First-principles data

FeB-type YNi was studied in PBEsol, where its density of states within about 0.2 eV of the Fermi energy equals 0.742 states/eV per atom.
Within WC, Cu3 Ni1 in I4/mmm is found to have a density of states within about 0.2 eV of the Fermi energy of 0.470 states/eV per atom and a ⟨vF⟩ of 5.483 10⁵ m/s.
Within PET-OMat-S+D3(BJ) (machine-learned potential), Mo1 S4 Sn1 in P6̄m2 (+3% strain applied along the [0001] axis) is found to have an atomic volume of 20.1 Å³/atom.
Within PBE, Co1 Ge4 Ni1 in P4/nmm (using the CoNiSi₄ cell parameters) is found to have an average nearest-neighbour interatomic distance of 2.320 angstrom and an avg. 1NN shell distance (Ge site) of 2.487 angstrom.
Within r2SCAN, In1 O4 V1 in Cmmm is found to have a calculated bandgap energy of 0.89 eV.
Within PBE, ordered ZnSe₀.₅Te₀.₅ in P3m1 is found to have an atomic volume of 26.6 Å³/atom.
Mg4 O7 Zn3 in R3m (8 GPa) was studied in PBE, where its a equals 2.987 angstrom, its c equals 51.13 angstrom, its ρ equals 5.111 g cm⁻³, its average nearest-neighbour interatomic distance equals 2.102 angstrom, its minimum first-shell distance around O equals 2.084 angstrom and its distance from oxygen to the furthest atom in its first coordination sphere equals 2.138 angstrom.
Within mBJ, calcite-type GaBO₃ in R3̄c is found to have a calculated bandgap energy of 6.35 eV.
C2 Co1 Na2 O6 in P1̄ was studied in PBE+U, where its atomic volume equals 10.9 Å³/atom.
Within PBEsol, Ge1 K2 O4 Sn1 in C2 is found to have a ρ of 4.088 g cm⁻³, an average nearest-neighbour interatomic distance of 2.053 angstrom, an a of 7.961 angstrom, a lattice parameter b of 7.214 angstrom, a c of 5.777 angstrom and a lattice angle β of the conventional cell of 125.2 degrees.
Within LDA, Li4MoFe3P4 in Amm2 (-1% biaxial strain in the (100) plane) is found to have a density of states within about 0.4 eV of the Fermi energy of 0.593 states/eV per atom, a spin polarization P close to the Fermi level of -24.45 % and a maximum local spin moment of 0.974 μ_B.
Within LDA, Al4GaN5 in R-3m is found to have a calculated bandgap energy of 3.03 eV.